Relaxed structures from a DFT study of interstitial Ni at the threading edge (a-type) dislocation in GaN (P63mc)

They can include metastable forms and reference structures, such as a clean host or a free molecule. Learned potentials proposed many of the starting structures, and made any amorphous part.

The defect in the dipole's cell (Ga340N340Ni, charge -3, net moment 1 μB), relaxed in r2SCAN:
681
Lattice="27.1075 0 -0.0001 1.6682 27.6389 -0.0003 0 0 10.3674" pbc="T T T"
Ga 16.062 0.305 0.002
Ga 26.212 0.355 0.001
Ga 2.518 0.549 0.003
Ga 12.659 0.53 0.003
Ga 5.913 0.705 0.004
Ga 9.272 0.702 0.004
Ga 17.821 2.924 0
Ga 24.441 2.929 -0.001
Ga 0.714 3.093 0.002
Ga 14.469 3.086 0.001
Ga 4.136 3.294 0.004
Ga 11.06 3.305 0.003
Ga 7.601 3.47 0.005
Ga 19.521 5.628 -0.001
Ga 22.762 5.621 -0.001
Ga 26.029 5.697 -0.001
Ga 18.041 8.44 0.001
Ga 21.159 8.384 0.001
Ga 24.286 8.41 0.002
Ga 27.395 8.522 0.004
Ga 14.959 8.572 0.002
Ga 3.326 8.726 0.005
Ga 11.947 8.777 0.002
Ga 22.704 11.175 -0.001
Ga 16.613 11.33 -0.001
Ga 25.757 11.257 0.002
Ga 1.661 11.448 0.003
Ga 13.621 11.523 0
Ga 4.606 11.75 0
Ga 27.212 14.173 -0.001
Ga 3.074 14.442 0.002
Ga 12.216 14.501 0.001
Ga 6.108 14.608 0.004
Ga 9.178 14.626 0.003
Ga 4.565 17.33 0.004
Ga 7.643 17.4 0.005
Ga 10.724 17.366 0.004
Ga 2.962 20.047 0.002
Ga 6.073 20.147 0.005
Ga 12.315 20.103 0.001
Ga 9.2 20.165 0.005
Ga 20.578 22.181 0.008
Ga 4.395 22.845 0.001
Ga 7.616 22.911 0.003
Ga 10.831 22.895 0.002
Ga 19.323 25.128 0.014
Ga 2.589 25.455 0
Ga 5.939 25.596 0.002
Ga 9.247 25.641 0.003
Ga 12.553 25.574 0
N 21.294 19.538 1.822
N 3.334 8.744 1.945
N 11.932 8.799 1.942
N 6.16 9.15 1.899
N 9.116 9.187 1.894
N 19.646 11.205 1.94
N 22.705 11.176 1.94
N 16.615 11.341 1.942
N 25.756 11.262 1.943
N 1.655 11.462 1.944
N 13.623 11.541 1.942
N 4.587 11.775 1.931
N 10.69 11.819 1.929
N 7.635 11.918 1.926
N 21.185 13.957 1.922
N 24.214 13.99 1.929
N 18.179 14.093 1.93
N 27.205 14.185 1.937
N 15.198 14.299 1.937
N 3.061 14.459 1.94
N 12.224 14.519 1.938
N 6.099 14.621 1.939
N 9.18 14.639 1.939
N 22.706 16.692 1.905
N 19.719 16.822 1.912
N 25.675 16.885 1.919
N 16.757 17.057 1.923
N 1.527 17.172 1.938
N 4.563 17.342 1.944
N 13.765 17.252 1.937
N 7.641 17.408 1.946
N 10.722 17.377 1.944
N 24.119 19.532 1.871
N 18.378 19.802 1.899
N 27.031 19.881 1.929
N 15.371 19.983 1.93
N 2.973 20.056 1.944
N 12.304 20.111 1.945
N 6.075 20.151 1.949
N 9.196 20.169 1.95
N 20.403 22.46 1.861
N 25.044 22.493 1.922
N 17.23 22.632 1.939
N 28.284 22.7 1.945
N 14.025 22.798 1.948
N 19.445 0.131 1.966
N 22.797 0.139 1.967
N 16.041 0.31 1.967
N 26.22 0.326 1.964
N 2.521 0.52 1.966
N 12.645 0.513 1.967
N 5.911 0.689 1.972
N 9.264 0.689 1.972
N 17.821 2.914 1.966
N 21.128 2.862 1.963
N 24.445 2.91 1.965
N 0.719 3.065 1.966
N 14.459 3.074 1.967
N 4.137 3.264 1.972
N 11.052 3.28 1.972
N 7.598 3.464 1.986
N 19.519 5.623 1.961
N 22.765 5.614 1.96
N 16.26 5.712 1.963
N 26.037 5.686 1.963
N 2.259 5.845 1.968
N 12.947 5.881 1.968
N 5.68 6.116 1.98
N 9.532 6.157 1.979
N 18.037 8.445 1.951
N 21.159 8.385 1.951
N 24.29 8.411 1.951
N 27.402 8.529 1.952
N 14.948 8.585 1.951
N 4.398 22.837 1.953
N 7.614 22.905 1.956
N 10.821 22.892 1.955
N 22.802 24.953 1.972
N 19.261 25.193 1.971
N 26.31 25.224 1.959
N 2.6 25.43 1.959
N 15.871 25.396 1.957
N 5.94 25.579 1.963
N 9.241 25.629 1.964
N 12.538 25.563 1.961
Ga 22.632 18.524 2.544
Ga 19.821 18.704 2.542
Ga 18.85 21.607 2.543
Ga 19.466 1.976 2.592
Ga 22.785 1.986 2.591
Ga 16.108 2.134 2.596
Ga 26.163 2.154 2.595
Ga 12.719 2.343 2.599
Ga 2.464 2.35 2.599
Ga 5.897 2.539 2.603
Ga 9.3 2.541 2.602
Ga 21.137 4.703 2.594
Ga 17.871 4.754 2.594
Ga 24.411 4.75 2.594
Ga 0.627 4.894 2.597
Ga 14.565 4.903 2.596
Ga 4.023 5.092 2.604
Ga 11.181 5.111 2.602
Ga 7.594 5.321 2.641
Ga 19.58 7.466 2.595
Ga 22.731 7.456 2.595
Ga 25.883 7.524 2.597
Ga 16.446 7.552 2.596
Ga 1.898 7.665 2.601
Ga 13.351 7.701 2.599
Ga 4.929 7.874 2.602
Ga 10.345 7.91 2.599
Ga 21.167 10.227 2.592
Ga 18.094 10.29 2.593
Ga 24.251 10.253 2.595
Ga 15.057 10.432 2.595
Ga 27.316 10.37 2.598
Ga 3.223 10.582 2.597
Ga 12.063 10.639 2.594
Ga 6.144 10.943 2.597
Ga 9.143 10.972 2.595
Ga 19.651 13.047 2.584
Ga 22.702 13.014 2.585
Ga 25.752 13.098 2.592
Ga 16.639 13.19 2.588
Ga 1.651 13.304 2.594
Ga 13.651 13.389 2.591
Ga 4.617 13.589 2.598
Ga 10.677 13.63 2.596
Ga 7.644 13.717 2.598
Ga 21.178 15.793 2.568
Ga 24.219 15.818 2.582
Ga 18.192 15.945 2.577
Ga 27.218 16.022 2.589
Ga 15.219 16.152 2.584
Ga 3.082 16.29 2.595
Ga 12.221 16.349 2.593
Ga 6.115 16.44 2.598
Ga 9.178 16.458 2.598
Ga 25.646 18.703 2.58
Ga 16.85 18.912 2.57
Ga 1.487 19.01 2.59
Ga 13.82 19.091 2.587
Ga 4.542 19.171 2.596
Ga 7.641 19.236 2.597
Ga 10.743 19.207 2.594
Ga 23.815 21.211 2.646
Ga 26.746 21.695 2.583
Ga 15.607 21.809 2.576
Ga 2.819 21.88 2.589
Ga 12.411 21.942 2.588
Ga 6.021 21.981 2.592
Ga 9.218 22.001 2.592
Ga 20.92 24.088 2.585
Ga 24.624 24.271 2.586
Ga 17.525 24.427 2.574
Ga 28.057 24.51 2.586
Ga 14.176 24.621 2.584
Ga 4.301 24.664 2.59
Ga 7.602 24.739 2.592
Ga 10.88 24.725 2.591
Ga 22.774 26.824 2.585
Ga 19.37 26.993 2.594
Ga 26.213 27.047 2.588
Ga 15.974 27.213 2.591
Ga 2.523 27.253 2.593
Ga 5.914 27.415 2.595
Ga 12.595 27.398 2.593
Ga 9.257 27.47 2.595
Ga 7.649 8.436 2.724
N 16.453 7.545 4.542
N 19.582 7.463 4.543
N 22.732 7.455 4.544
N 25.879 7.523 4.543
N 1.883 7.659 4.54
N 13.371 7.687 4.538
N 4.9 7.852 4.531
N 10.382 7.883 4.527
N 7.654 8.148 4.518
N 21.167 10.211 4.535
N 24.258 10.237 4.537
N 18.088 10.27 4.536
N 15.05 10.408 4.537
N 27.325 10.353 4.538
N 3.236 10.561 4.536
N 12.053 10.615 4.534
N 6.161 10.899 4.515
N 9.13 10.93 4.511
N 19.643 13.017 4.523
N 22.709 12.989 4.524
N 25.766 13.079 4.53
N 16.622 13.159 4.529
N 1.675 13.278 4.534
N 13.63 13.359 4.533
N 4.638 13.561 4.529
N 10.661 13.603 4.528
N 7.646 13.693 4.526
N 21.175 15.754 4.499
N 24.226 15.804 4.513
N 18.172 15.905 4.513
N 27.241 15.994 4.526
N 15.193 16.115 4.526
N 3.103 16.265 4.533
N 12.202 16.323 4.533
N 6.124 16.421 4.535
N 9.172 16.439 4.535
N 22.642 18.521 4.475
N 19.771 18.635 4.48
N 25.661 18.684 4.504
N 16.806 18.868 4.51
N 1.502 18.988 4.531
N 13.796 19.068 4.532
N 4.551 19.158 4.539
N 7.64 19.226 4.541
N 10.732 19.193 4.539
N 23.75 21.308 4.47
N 18.709 21.598 4.494
N 26.77 21.701 4.534
N 15.564 21.806 4.533
N 2.834 21.883 4.544
N 12.394 21.942 4.543
N 6.025 21.983 4.547
N 9.213 22.002 4.547
N 17.513 24.476 4.544
N 14.166 24.646 4.55
N 19.463 2.008 4.559
N 22.792 2.018 4.557
N 16.109 2.16 4.559
N 26.17 2.193 4.556
N 2.468 2.387 4.561
N 12.714 2.378 4.562
N 5.898 2.565 4.572
N 9.295 2.566 4.572
N 21.139 4.719 4.553
N 17.872 4.771 4.554
N 24.413 4.771 4.553
N 0.626 4.92 4.555
N 14.57 4.922 4.556
N 4.021 5.121 4.565
N 11.184 5.137 4.566
N 7.595 5.332 4.598
N 20.986 24.133 4.558
N 24.643 24.325 4.551
N 28.066 24.541 4.551
N 4.305 24.686 4.553
N 10.874 24.741 4.553
N 7.602 24.755 4.554
N 22.783 26.871 4.561
N 19.38 27.012 4.563
N 26.224 27.097 4.553
N 2.53 27.293 4.555
N 15.966 27.255 4.556
N 5.917 27.444 4.56
N 12.588 27.428 4.56
N 9.255 27.493 4.561
Ga 19.735 16.86 5.147
Ga 24.059 19.574 5.141
Ga 18.412 19.787 5.132
Ga 21.267 19.773 5.139
Ga 20.618 22.129 5.136
Ga 19.438 0.134 5.18
Ga 22.786 0.15 5.178
Ga 16.063 0.302 5.185
Ga 26.211 0.354 5.184
Ga 2.517 0.549 5.187
Ga 12.659 0.531 5.186
Ga 5.913 0.705 5.188
Ga 9.272 0.702 5.187
Ga 17.821 2.923 5.183
Ga 21.124 2.87 5.182
Ga 24.44 2.928 5.183
Ga 0.713 3.092 5.186
Ga 14.47 3.085 5.185
Ga 4.136 3.294 5.187
Ga 11.06 3.305 5.186
Ga 7.601 3.47 5.189
Ga 19.521 5.628 5.183
Ga 22.761 5.621 5.183
Ga 16.269 5.716 5.182
Ga 26.029 5.697 5.183
Ga 2.25 5.858 5.181
Ga 12.961 5.886 5.178
Ga 5.683 6.14 5.177
Ga 9.535 6.184 5.176
Ga 18.042 8.441 5.184
Ga 21.159 8.385 5.184
Ga 24.286 8.411 5.185
Ga 27.394 8.523 5.188
Ga 14.959 8.573 5.186
Ga 3.325 8.727 5.189
Ga 11.947 8.777 5.186
Ga 6.194 9.097 5.17
Ga 9.092 9.133 5.166
Ga 19.644 11.204 5.181
Ga 22.703 11.178 5.182
Ga 16.614 11.332 5.182
Ga 25.756 11.261 5.186
Ga 1.66 11.449 5.187
Ga 13.621 11.524 5.183
Ga 4.606 11.751 5.184
Ga 10.678 11.794 5.182
Ga 7.638 11.897 5.183
Ga 21.181 13.97 5.173
Ga 24.206 14.005 5.178
Ga 18.18 14.096 5.174
Ga 27.21 14.176 5.183
Ga 15.195 14.285 5.178
Ga 3.074 14.442 5.186
Ga 12.217 14.501 5.184
Ga 6.107 14.608 5.187
Ga 9.178 14.626 5.187
Ga 22.669 16.758 5.151
Ga 25.662 16.888 5.175
Ga 16.768 17.046 5.167
Ga 1.526 17.158 5.182
Ga 13.77 17.237 5.18
Ga 4.565 17.33 5.188
Ga 7.643 17.4 5.189
Ga 10.724 17.366 5.187
Ga 27 19.868 5.174
Ga 2.96 20.046 5.186
Ga 15.395 19.971 5.173
Ga 6.072 20.146 5.189
Ga 12.316 20.103 5.184
Ga 9.2 20.165 5.188
Ga 25.011 22.483 5.152
Ga 17.266 22.628 5.152
Ga 28.271 22.703 5.179
Ga 4.393 22.845 5.185
Ga 14.043 22.798 5.178
Ga 7.615 22.911 5.187
Ga 10.831 22.895 5.185
Ga 22.758 24.95 5.173
Ga 19.325 25.116 5.175
Ga 26.287 25.251 5.18
Ga 15.901 25.405 5.179
Ga 2.588 25.454 5.184
Ga 5.938 25.596 5.186
Ga 9.247 25.641 5.186
Ga 12.553 25.574 5.183
N 22.797 0.138 7.149
N 26.22 0.327 7.147
N 2.521 0.52 7.15
N 17.821 2.912 7.149
N 21.127 2.861 7.147
N 24.445 2.91 7.148
N 0.719 3.065 7.15
N 19.519 5.623 7.144
N 22.764 5.614 7.144
N 16.26 5.711 7.147
N 26.036 5.686 7.147
N 18.038 8.445 7.135
N 21.159 8.385 7.134
N 24.29 8.412 7.135
N 27.401 8.529 7.135
N 14.949 8.585 7.134
N 3.334 8.744 7.129
N 11.933 8.798 7.126
N 6.16 9.15 7.083
N 9.116 9.187 7.078
N 19.646 11.206 7.123
N 22.704 11.177 7.123
N 16.616 11.342 7.126
N 25.755 11.264 7.126
N 1.654 11.463 7.127
N 13.623 11.541 7.126
N 4.587 11.775 7.115
N 10.691 11.819 7.112
N 7.635 11.918 7.11
N 21.185 13.961 7.106
N 24.211 13.994 7.111
N 18.181 14.096 7.112
N 27.204 14.186 7.121
N 15.199 14.299 7.12
N 3.061 14.459 7.124
N 12.224 14.519 7.122
N 6.099 14.621 7.123
N 9.18 14.639 7.123
N 22.698 16.699 7.073
N 19.725 16.825 7.08
N 25.672 16.89 7.106
N 16.758 17.056 7.108
N 1.527 17.172 7.122
N 4.562 17.342 7.128
N 13.766 17.252 7.121
N 7.641 17.408 7.129
N 10.722 17.377 7.127
N 24.123 19.545 7.05
N 21.287 19.571 7.105
N 18.371 19.797 7.072
N 27.034 19.883 7.112
N 15.369 19.985 7.114
N 2.974 20.055 7.127
N 12.303 20.111 7.128
N 6.075 20.15 7.133
N 9.196 20.169 7.133
N 20.423 22.426 7.083
N 25.051 22.492 7.099
N 17.216 22.642 7.106
N 28.282 22.698 7.129
N 4.398 22.837 7.137
N 14.021 22.8 7.13
N 7.614 22.905 7.14
N 10.82 22.892 7.138
N 19.27 25.17 7.141
N 26.311 25.227 7.143
N 2.6 25.43 7.143
N 15.871 25.396 7.141
N 5.94 25.579 7.146
N 9.241 25.629 7.147
N 12.538 25.564 7.145
N 19.444 0.127 7.151
N 16.045 0.301 7.15
N 12.646 0.512 7.15
N 5.911 0.689 7.156
N 9.264 0.689 7.156
N 14.461 3.07 7.151
N 4.137 3.264 7.155
N 11.053 3.28 7.156
N 7.598 3.464 7.17
N 2.259 5.845 7.152
N 12.947 5.88 7.152
N 5.68 6.116 7.164
N 9.532 6.157 7.163
N 22.797 24.954 7.151
Ga 22.672 18.504 7.736
Ga 19.779 18.665 7.738
Ga 18.75 21.604 7.737
Ga 19.465 1.974 7.776
Ga 22.785 1.986 7.775
Ga 16.11 2.129 7.779
Ga 26.164 2.155 7.779
Ga 12.719 2.342 7.782
Ga 2.464 2.35 7.783
Ga 5.897 2.539 7.787
Ga 9.3 2.541 7.786
Ga 21.137 4.702 7.777
Ga 17.871 4.753 7.778
Ga 24.411 4.75 7.778
Ga 0.627 4.894 7.781
Ga 14.566 4.902 7.779
Ga 4.023 5.092 7.787
Ga 11.181 5.111 7.786
Ga 7.594 5.321 7.825
Ga 19.58 7.466 7.779
Ga 22.731 7.456 7.779
Ga 25.882 7.525 7.781
Ga 16.446 7.551 7.78
Ga 1.898 7.666 7.784
Ga 13.351 7.701 7.782
Ga 4.929 7.875 7.786
Ga 10.345 7.91 7.783
Ga 21.167 10.227 7.776
Ga 18.094 10.29 7.777
Ga 24.251 10.253 7.778
Ga 15.058 10.432 7.778
Ga 27.315 10.37 7.781
Ga 3.222 10.582 7.78
Ga 12.063 10.639 7.777
Ga 6.144 10.943 7.781
Ga 9.143 10.972 7.779
Ga 19.651 13.046 7.768
Ga 22.702 13.014 7.769
Ga 25.75 13.101 7.774
Ga 16.64 13.191 7.771
Ga 1.65 13.304 7.778
Ga 13.652 13.389 7.774
Ga 4.617 13.589 7.782
Ga 10.678 13.63 7.78
Ga 7.644 13.717 7.782
Ga 21.179 15.793 7.754
Ga 24.215 15.822 7.763
Ga 18.195 15.944 7.759
Ga 27.216 16.024 7.773
Ga 15.218 16.151 7.768
Ga 3.081 16.29 7.779
Ga 12.221 16.349 7.777
Ga 6.115 16.44 7.782
Ga 9.178 16.458 7.781
Ga 25.642 18.716 7.763
Ga 16.84 18.909 7.754
Ga 1.487 19.011 7.774
Ga 13.817 19.091 7.771
Ga 4.542 19.171 7.779
Ga 7.641 19.236 7.78
Ga 10.743 19.207 7.778
Ga 23.735 21.26 7.805
Ga 26.733 21.695 7.766
Ga 15.593 21.811 7.761
Ga 2.817 21.88 7.771
Ga 12.408 21.942 7.772
Ga 6.021 21.981 7.776
Ga 9.218 22.001 7.776
Ga 20.926 24.136 7.772
Ga 24.627 24.265 7.767
Ga 17.517 24.433 7.763
Ga 28.057 24.508 7.769
Ga 14.174 24.622 7.769
Ga 4.301 24.664 7.773
Ga 7.602 24.739 7.776
Ga 10.88 24.725 7.774
Ga 22.778 26.827 7.769
Ga 19.372 26.982 7.775
Ga 26.213 27.048 7.772
Ga 15.973 27.214 7.776
Ga 2.522 27.253 7.776
Ga 5.914 27.415 7.778
Ga 12.595 27.399 7.777
Ga 9.257 27.47 7.779
Ga 7.649 8.436 7.908
Ni 21.382 21.216 8.195
N 22.686 18.471 9.647
N 19.463 2.009 9.742
N 22.793 2.021 9.741
N 16.107 2.162 9.742
N 26.17 2.194 9.74
N 2.468 2.388 9.745
N 12.714 2.378 9.746
N 21.139 4.719 9.736
N 17.872 4.771 9.737
N 24.414 4.771 9.737
N 0.626 4.92 9.739
N 14.57 4.922 9.739
N 4.021 5.121 9.749
N 11.184 5.137 9.749
N 16.453 7.544 9.726
N 19.582 7.462 9.727
N 22.732 7.454 9.727
N 25.879 7.523 9.727
N 1.884 7.658 9.723
N 13.371 7.687 9.722
N 4.9 7.852 9.714
N 10.382 7.883 9.711
N 7.654 8.148 9.702
N 21.167 10.209 9.719
N 24.258 10.236 9.72
N 18.087 10.268 9.719
N 15.049 10.407 9.72
N 27.327 10.351 9.722
N 3.237 10.56 9.719
N 12.053 10.615 9.717
N 6.161 10.899 9.698
N 9.131 10.93 9.695
N 19.641 13.013 9.706
N 22.709 12.984 9.707
N 25.77 13.074 9.713
N 16.619 13.155 9.712
N 1.676 13.276 9.718
N 13.63 13.358 9.716
N 4.638 13.561 9.713
N 10.661 13.603 9.711
N 7.647 13.693 9.709
N 21.176 15.748 9.684
N 24.232 15.789 9.694
N 18.17 15.896 9.695
N 27.246 15.99 9.709
N 15.191 16.113 9.71
N 3.104 16.264 9.717
N 12.201 16.323 9.716
N 6.124 16.421 9.718
N 9.172 16.439 9.718
N 19.737 18.598 9.656
N 25.674 18.676 9.688
N 16.799 18.864 9.694
N 1.506 18.988 9.716
N 13.794 19.068 9.715
N 4.553 19.158 9.723
N 7.641 19.226 9.725
N 10.732 19.193 9.723
N 23.805 21.284 9.666
N 18.685 21.579 9.684
N 26.782 21.703 9.719
N 15.563 21.807 9.716
N 2.84 21.883 9.727
N 12.393 21.942 9.727
N 6.027 21.983 9.731
N 9.214 22.002 9.731
N 20.989 24.188 9.735
N 24.645 24.324 9.733
N 17.515 24.471 9.73
N 28.068 24.543 9.734
N 14.165 24.646 9.733
N 4.306 24.687 9.737
N 10.875 24.741 9.737
N 7.602 24.755 9.738
N 22.788 26.88 9.745
N 19.376 27.017 9.743
N 26.225 27.098 9.737
N 2.531 27.294 9.739
N 15.966 27.255 9.74
N 5.918 27.445 9.744
N 12.587 27.428 9.743
N 9.255 27.493 9.745
N 5.898 2.565 9.755
N 9.295 2.566 9.756
N 7.596 5.332 9.782
Ga 9.092 9.133 10.35
Ga 24.071 19.559 10.323
Ga 21.273 19.672 10.304
Ga 18.406 19.771 10.335
Ga 25.026 22.485 10.336
Ga 19.438 0.135 10.362
Ga 22.788 0.155 10.363
Ga 21.124 2.87 10.366
Ga 16.268 5.716 10.365
Ga 2.25 5.858 10.364
Ga 12.96 5.886 10.362
Ga 5.683 6.139 10.361
Ga 9.535 6.184 10.359
Ga 6.194 9.097 10.354
Ga 19.643 11.202 10.365
Ga 10.678 11.794 10.366
Ga 7.638 11.896 10.366
Ga 21.181 13.963 10.357
Ga 24.21 13.995 10.362
Ga 18.177 14.09 10.359
Ga 15.195 14.284 10.362
Ga 22.679 16.731 10.354
Ga 19.73 16.839 10.353
Ga 25.665 16.881 10.354
Ga 16.767 17.042 10.351
Ga 1.527 17.157 10.365
Ga 13.77 17.237 10.364
Ga 27.003 19.869 10.355
Ga 15.393 19.971 10.358
Ga 17.261 22.625 10.365
Ga 28.278 22.705 10.359
Ga 14.042 22.798 10.364
Ga 22.762 24.963 10.363
Ga 26.288 25.252 10.362
Ga 15.901 25.403 10.365
